r2SCAN meta-GGA gives Ag₂Zn₂Ga₃ [C2/m] a width of hyperbolic range of 0.00 eV and a mean interband ε2 from 800 to 2500 nm of 63. r2SCAN meta-GGA predicts that HfNbCAs [P-6m2] has a width of hyperbolic range of 0.00 eV and a mean interband ε2 from 800 to 2500 nm of 39. r2SCAN meta-GGA gives Ta3Zn [P4/mmm] a width of hyperbolic range of 0.00 eV and a mean interband ε2 from 800 to 2500 nm of 32. r2SCAN meta-GGA predicts that ScPt₂Al [Pmmm] has a width of hyperbolic range of 0.00 eV and a mean interband ε2 from 800 to 2500 nm of 21.